DFT results

compound & symmetry & system & method & result \\
\hline
Zn3As2 & Pn-3m, cubic & on the lattice of Zn3P2 & DFT-PBEsol & average distance from each atom to its closest neighbor 2.434 Å; average nearest-neighbor distance at the 6-coordinate As site 2.434 Å \\
MgCd2ZnO4 & P3m1, trigonal & -1.5% biaxial strain in the (11-20) plane, other dimensions held & DFT-PBE & average distance from each atom to its closest neighbor 2.027 Å; smallest first-neighbour distance of magnesium 1.944 Å; largest Mg–ligand distance in the first coordination shell 2.043 Å \\
TiSSe & P3m1, trigonal & on the lattice of ZrSSe & rVV10 & average distance from each atom to its closest neighbor 2.550 Å; average nearest-neighbor distance at the 6-coordinate Ti site 2.580 Å \\
CuGaSe2 & P63/mmc & +3% biaxial strain in the (0001) plane, other dimensions held & DFT-PBEsol & average distance from each atom to its closest neighbor 2.354 Å; smallest first-neighbour distance of gallium 2.631 Å; largest Ga–ligand distance in the first coordination shell 2.631 Å \\
Ti3B2Si & P63/mmc, hexagonal & on the lattice of Ti3C2Si & DFT-PBE & average distance from each atom to its closest neighbor 2.239 Å; average nearest-neighbor distance at the 6-coordinate B site 2.181 Å \\
In3ScAl2N6 & P31m & on the lattice of In3Al2GaN6 & DFT-PBEsol & average distance from each atom to its closest neighbor 1.967 Å; average nearest-neighbor distance at the 4-coordinate Sc site 2.116 Å \\
Ga2AlAs3 & P3m1 & on the lattice of Ga2AlP3 & DFT (LDA) & average distance from each atom to its closest neighbor 2.341 Å; average nearest-neighbor distance at the 4-coordinate As site 2.343 Å \\
PbSrF4 & R-3m, rhombohedral & on the lattice of BaSrF4 & DFT-PBEsol & average distance from each atom to its closest neighbor 2.562 Å; average nearest-neighbor distance at the 8-coordinate Pb site 2.592 Å \\
NaCrSe2 & R-3m & +1.5% shear strain between [0001] and [1-100] & DFT-PBEsol & average distance from each atom to its closest neighbor 2.624 Å; smallest first-neighbour distance of sodium 2.921 Å; largest Na–ligand distance in the first coordination shell 2.970 Å \\
Pb3CdS4 & Pmmm, orthorhombic & +2% biaxial strain in the (001) plane, other dimensions held & DFT-r2SCAN & average distance from each atom to its closest neighbor 2.896 Å; smallest first-neighbour distance of cadmium 2.815 Å; largest Cd–ligand distance in the first coordination shell 3.003 Å \\
Pb2TeS & P4/mmm & +3.6% shear strain between [110] and [001] & DFT-PBE & average distance from each atom to its closest neighbor 3.160 Å; smallest first-neighbour distance of sulfur 3.160 Å; largest S–ligand distance in the first coordination shell 3.161 Å \\
HfZr2VN4 & Pmm2, orthorhombic & on the lattice of HfZr2TiN4 & DFT-PBEsol & average distance from each atom to its closest neighbor 2.193 Å; average nearest-neighbor distance at the 6-coordinate V site 2.200 Å \\